According to LAK on r2SCAN geometries, a Ga atom (bonded to 5 O; 3.40 Å from the defect) at an O vacancy holding two H (charge 0; as two H on metals; the missing O was bonded to 3 Ga and 1 Zn; nearest metals Ga at 1.7 Å, Ga at 2.0 Å, Ga at 2.4 Å, Zn at 2.7 Å and Ga at 3.5 Å) in a-InGaZnO (In:Ga:Zn = 1:4:1) (remark: such values missed their lab check; a learned potential made the glass) has a ⁷¹Ga quadrupolar coupling constant C_Q of 19.4 MHz.
According to HSE06 on r2SCAN geometries, a Ga atom (bonded to 5 O; 3.96 Å from the defect) at an O vacancy (charge 0; the missing O was bonded to 1 In and 2 Ga; nearest metals Ga at 1.6 Å, Ga at 1.6 Å, In at 2.3 Å, Ga at 3.5 Å and Ga at 3.8 Å) in amorphous In-Ga-Zn oxide (In:Ga:Zn = 2:3:1) (remark: such values missed their lab check; a learned potential made the glass) has a ⁷¹Ga quadrupolar coupling constant C_Q of -37.0 MHz.
At the r2SCAN with semicore states level, a Ga atom (bonded to 5 O at 1.83 to 2.14 Å) in a-InGaZnO (In:Ga:Zn = 4:1:1) (quenched, defect-free, sample ID 7) (remark: such values missed their lab check; a learned potential made the glass) shows a ⁷¹Ga quadrupolar coupling constant C_Q of -16.2 MHz.
According to DFT (r2SCAN), a Ga atom (bonded to 5 O; 3.94 Å from the defect) at an O vacancy with one H 2.2 Å away (charge -1; as H on metal; the missing O was bonded to 2 In and 1 Ga; the metals nearest to the vacant site are In at 1.4 Å, In at 1.9 Å, Ga at 2.9 Å, Zn at 3.0 Å and Ga at 3.1 Å) in low-density amorphous InGaZnO4 (5.53 g/cm³) (remark: such values missed their lab check; a learned potential made the glass; it may ionize in a larger cell; metals trap two of the electrons, and in HSE06 such forms are almost never as stable as charge +1; the sign means little, as η is near 1) has a ⁷¹Ga quadrupolar coupling constant C_Q of -20.9 MHz and an electric field gradient asymmetry parameter of 0.96.
According to DFT (r2SCAN), a Ga atom (bonded to 5 O; to 4 O without the defect; 2.49 Å from the defect) at interstitial H (charge -1; as a hydroxyl; nearest metals Ga at 2.5 Å, Zn at 2.6 Å, Ga at 2.7 Å, Zn at 2.7 Å and Zn at 2.9 Å) in amorphous gallium zinc oxide with an atomic Ga:Zn ratio of 2:1 (remark: such values missed their lab check; a learned potential made the glass; metals trap two of the electrons; includes a lasting rearrangement of the glass) has a ⁷¹Ga quadrupolar coupling constant C_Q of -16.8 MHz and an electric field gradient asymmetry parameter of 0.49.
According to LAK on r2SCAN geometries, a Ga atom (bonded to 4 O at 1.83 to 1.88 Å) in amorphous indium gallium oxide with an atomic In:Ga ratio of 1:5 (quenched, defect-free, sample ID 7) (remark: such values missed their lab check; a learned potential made the glass; the sign means little, as η is near 1) has a ⁷¹Ga quadrupolar coupling constant C_Q of -7.6 MHz.
According to DFT (r2SCAN), a Ga atom (neighbours O at 1.80, 1.81, 1.82 and 1.84 Å; nearest metal Zn at 3.01 Å; 3.75 Å from the defect) at an O vacancy (charge +2; the missing O was bonded to 1 In and 2 Ga; nearest metals In at 2.2 Å, Ga at 2.4 Å, Ga at 3.2 Å, In at 3.7 Å and Ga at 3.8 Å) in amorphous In-Ga-Zn oxide (In:Ga:Zn = 3:2:1) (remark: such values missed their lab check; a learned potential made the glass) has a ⁷¹Ga quadrupolar coupling constant C_Q of -10.4 MHz and an electric field gradient asymmetry parameter of 0.75.
At the LAK on r2SCAN geometries level, a Ga atom (bonded to 4 O at 1.81 to 1.86 Å) (the 3rd highest in coupling of 3 such) in amorphous gallium zinc oxide with an atomic Ga:Zn ratio of 5:1 (quenched, defect-free, sample ID 8) (remark: such values missed their lab check; a learned potential made the glass) shows a ⁷¹Ga quadrupolar coupling constant C_Q of -9.5 MHz.
According to HSE06 on r2SCAN geometries, a Ga atom (bonded to 4 O; 2.49 Å from the defect) at an O vacancy holding one H (charge -1; as H on metal; the missing O was bonded to 2 In and 2 Zn; nearest metals Zn at 1.7 Å, In at 1.8 Å, Zn at 2.0 Å, In at 2.4 Å and In at 3.5 Å) in a-InGaZnO (In:Ga:Zn = 2:1:3) (remark: such values missed their lab check; a learned potential made the glass; it may ionize in a larger cell; metals trap two of the electrons, and in HSE06 such forms are almost never as stable as charge +1) has a ⁷¹Ga quadrupolar coupling constant C_Q of 20.9 MHz.
According to r2SCAN with semicore states, a Ga atom (bonded to 5 O at 1.85 to 2.25 Å) in amorphous indium gallium oxide with an atomic In:Ga ratio of 1:1 (quenched, defect-free, sample ID 5) (remark: such values missed their lab check; a learned potential made the glass) has a ⁷¹Ga quadrupolar coupling constant C_Q of -12.9 MHz.
At the DFT (r2SCAN) level, a Ga atom (bonded to 5 O; to 4 O without the defect; 3.82 Å from the defect) at an O vacancy (charge +2; the missing O was bonded to 1 Ga and 3 Zn; nearest metals Ga at 2.0 Å, Zn at 2.1 Å, Zn at 2.6 Å, Zn at 2.7 Å and Ga at 3.2 Å) in amorphous gallium zinc oxide with an atomic Ga:Zn ratio of 1:5 (remark: such values missed their lab check; a learned potential made the glass) shows a ⁷¹Ga quadrupolar coupling constant C_Q of 8.3 MHz and an electric field gradient asymmetry parameter of 0.54.
According to DFT (r2SCAN), a Ga atom (bonded to 4 O; 2.65 Å from the defect) at interstitial H (charge -1; as a hydroxyl; nearest metals Ga at 2.3 Å, Ga at 2.5 Å, Ga at 2.5 Å, Ga at 2.6 Å and In at 3.0 Å) in amorphous In-Ga oxide (In:Ga = 1:2) (remark: such values missed their lab check; a learned potential made the glass; metals trap two of the electrons, and in HSE06 such forms are almost never as stable as charge +1; includes a lasting rearrangement of the glass; the sign means little, as η is near 1) has a ⁷¹Ga quadrupolar coupling constant C_Q of -24.6 MHz and an electric field gradient asymmetry parameter of 0.95.
At the HSE06 on r2SCAN geometries level, a Ga atom (bonded to 4 O; 2.92 Å from the defect) at interstitial H (charge -1; as H on metal; nearest metals In at 1.8 Å, In at 2.0 Å, Ga at 2.9 Å, In at 3.1 Å and In at 3.3 Å) in amorphous In-Ga oxide (In:Ga = 3:1) (remark: such values missed their lab check; a learned potential made the glass; usually not the lowest form at this charge) shows a ⁷¹Ga quadrupolar coupling constant C_Q of 28.7 MHz.
According to LAK on r2SCAN geometries, a Ga atom (bonded to 4 O; 3.86 Å from the defect) at an O vacancy (charge +2; the missing O was bonded to 2 In and 1 Ga; nearest metals Ga at 2.1 Å, In at 2.2 Å, In at 2.3 Å, In at 3.2 Å and Zn at 3.3 Å) in a-InGaZnO (In:Ga:Zn = 3:1:1) (remark: such values missed their lab check; a learned potential made the glass; includes a lasting rearrangement of the glass) has a ⁷¹Ga quadrupolar coupling constant C_Q of -18.2 MHz.
According to DFT (r2SCAN), a Ga atom (bonded to 4 O; to 5 O without the defect; 2.05 Å from the defect) at an O vacancy (charge +2; the missing O was bonded to 3 Ga; nearest metals Ga at 1.6 Å, Ga at 2.1 Å, Ga at 2.2 Å, Ga at 3.1 Å and Ga at 3.3 Å) in amorphous Ga2O3 (remark: such values missed their lab check; a learned potential made the glass; includes a lasting rearrangement of the glass) has a ⁷¹Ga quadrupolar coupling constant C_Q of 32.7 MHz and an electric field gradient asymmetry parameter of 0.30.
According to HSE06 on r2SCAN geometries, a Ga atom (bonded to 4 O; 3.65 Å from the defect) at an O vacancy holding one H (charge +1; as H on metal; the missing O was bonded to 1 Ga and 3 Zn; nearest metals Zn at 2.0 Å, Zn at 2.0 Å, Ga at 2.1 Å, Zn at 2.1 Å and Ga at 3.2 Å) in amorphous gallium zinc oxide with an atomic Ga:Zn ratio of 1:1 (remark: such values missed their lab check; a learned potential made the glass) has a ⁷¹Ga quadrupolar coupling constant C_Q of 23.2 MHz.
At the DFT (r2SCAN) level, a Ga atom (bonded to 5 O; to 4 O without the defect; 3.02 Å from the defect) at an O vacancy with one H 3.9 Å away (charge -1; as H on metal; the missing O was bonded to 1 In and 2 Ga; the metals nearest to the vacant site are In at 1.4 Å, Ga at 1.7 Å, Zn at 2.2 Å, Ga at 2.8 Å and Zn at 3.6 Å) in a-InGaZnO (In:Ga:Zn = 1:2:1) (remark: such values missed their lab check; a learned potential made the glass; metals trap two of the electrons, and in HSE06 such forms are almost never as stable as charge +1) shows a ⁷¹Ga quadrupolar coupling constant C_Q of -12.5 MHz and an electric field gradient asymmetry parameter of 0.65.
At the LAK on r2SCAN geometries level, a Ga atom (neighbours O at 1.83, 1.83, 1.85 and 1.93 Å; nearest metal Ga at 3.01 Å; 2.48 Å from the defect) at interstitial H (charge +1; as a hydroxyl; nearest metals Ga at 2.4 Å, Ga at 2.5 Å, Zn at 2.8 Å, In at 3.4 Å and Zn at 3.5 Å) in a-InGaZnO (In:Ga:Zn = 1:3:6) (remark: such values missed their lab check; a learned potential made the glass) shows a ⁷¹Ga quadrupolar coupling constant C_Q of 19.2 MHz and an electric field gradient asymmetry parameter of 0.55.
According to HSE06 on r2SCAN geometries, a Ga atom (bonded to 5 O; 3.45 Å from the defect) at interstitial H (charge +1; as a hydroxyl; nearest metals Zn at 2.5 Å, Zn at 2.5 Å, Ga at 2.5 Å, In at 2.7 Å and In at 3.2 Å) in a-InGaZnO (In:Ga:Zn = 2:1:2) (remark: such values missed their lab check; a learned potential made the glass; the sign means little, as η is near 1) has a ⁷¹Ga quadrupolar coupling constant C_Q of -9.1 MHz.
According to HSE06 on r2SCAN geometries, a Ga atom (bonded to 5 O; to 4 O without the defect; 2.50 Å from the defect) at interstitial H (charge -1; as a hydroxyl; nearest metals Ga at 2.5 Å, In at 2.5 Å, In at 2.9 Å, In at 2.9 Å and Ga at 2.9 Å) in amorphous indium gallium oxide with an atomic In:Ga ratio of 2:1 (remark: such values missed their lab check; a learned potential made the glass; metals trap two of the electrons, and in HSE06 such forms are almost never as stable as charge +1; includes a lasting rearrangement of the glass) has a ⁷¹Ga quadrupolar coupling constant C_Q of 11.2 MHz.
According to r2SCAN with semicore states, a Ga atom (bonded to 4 O at 1.83 to 1.88 Å) (the higher in coupling of 2 such) in amorphous gallium zinc oxide with an atomic Ga:Zn ratio of 1:2 (quenched, defect-free, sample ID 6) (remark: such values missed their lab check; a learned potential made the glass; the sign means little, as η is near 1) has a ⁷¹Ga quadrupolar coupling constant C_Q of 13.3 MHz.
According to HSE06 on r2SCAN geometries, a Ga atom (bonded to 4 O; 3.32 Å from the defect) at an O vacancy (charge 0; the missing O was bonded to 1 In, 1 Ga and 2 Zn; nearest metals Ga at 1.6 Å, Zn at 1.7 Å, In at 2.1 Å, Zn at 2.6 Å and Ga at 3.3 Å) in a-InGaZnO (In:Ga:Zn = 1:1:4) (remark: such values missed their lab check; a learned potential made the glass) has a ⁷¹Ga quadrupolar coupling constant C_Q of -12.4 MHz.